1. SnBi2Se2S [Imm2], -0.5% uniaxial strain parallel to [010]: DFT (PBE) lattice constant a 4.634 angstrom, cell parameter along the b axis 6.044 angstrom, length of lattice vector c 11.73 angstrom, ρ_calc 7.347 g/cm^3, average nearest-neighbour interatomic distance 2.991 angstrom, shortest Sn nearest-neighbour distance 2.975 angstrom
2. Ni7Zn5C3 [Pmma]: DFT (PBE) lattice constant a 10.20 angstrom, cell parameter along the b axis 2.667 angstrom, length of lattice vector c 11.94 angstrom
3. TiGe2TaO6 [Fm-3m], under an applied pressure of 16 GPa: DFT (PBEsol) lattice constant a 7.655 angstrom, ρ_calc 6.960 g/cm^3, average nearest-neighbour interatomic distance 2.059 angstrom, shortest Ta nearest-neighbour distance 1.935 angstrom, longest center-to-vertex distance in the Ta coordination polyhedron 1.935 angstrom, relative change in volume ΔV/V0 -6.640 %
4. PtNi3Ti2Si2 [Pm]: DFT (PBE) lattice constant a 4.750 angstrom, cell parameter along the b axis 4.056 angstrom, length of lattice vector c 5.506 angstrom, ρ_calc 8.233 g/cm^3, average nearest-neighbour interatomic distance 2.446 angstrom, ∠(a, c) of the conventional cell 96.03 deg
5. Li2La2Ti3S10 [I4/mmm], under an applied pressure of 4 GPa: DFT (PBEsol) lattice constant a 4.697 angstrom, length of lattice vector c 27.62 angstrom, ρ_calc 4.119 g/cm^3, average nearest-neighbour interatomic distance 2.383 angstrom, d_avg (S site to first-shell neighbours) 2.345 angstrom
6. lithium oxychloride [Pm-3m], biaxial ε∥ = +0.75%, (111) plane: DFT (PBEsol) lattice constant a 3.857 angstrom, ρ_calc 2.092 g/cm^3, average nearest-neighbour interatomic distance 2.086 angstrom, shortest O nearest-neighbour distance 1.928 angstrom, longest center-to-vertex distance in the O coordination polyhedron 1.928 angstrom, strain component in the direction normal to (111) -0.309 % [experiment: unstrained Li3OCl (antiperovskite, Pm-3m): a = 3.91 Å]
7. Ir2Pt2GeSi3 [Pm], biaxial ε∥ = -1%, (001) plane: DFT (r2SCAN) lattice constant a 5.440 angstrom, cell parameter along the b axis 3.538 angstrom, length of lattice vector c 6.169 angstrom, ρ_calc 13.03 g/cm^3, average nearest-neighbour interatomic distance 2.409 angstrom, shortest Ir nearest-neighbour distance 2.389 angstrom
8. strontium stannate [Imma], biaxial ε∥ = +0.75%, (001) plane: DFT (PBE) lattice constant a 5.822 angstrom, cell parameter along the b axis 8.199 angstrom, length of lattice vector c 5.793 angstrom, ρ_calc 6.109 g/cm^3, average nearest-neighbour interatomic distance 2.172 angstrom, shortest Sn nearest-neighbour distance 2.084 angstrom [experiment: unstrained SrSnO3 (perovskite, Pnma): density 6.434 g/cm³ (from unit-cell volume)]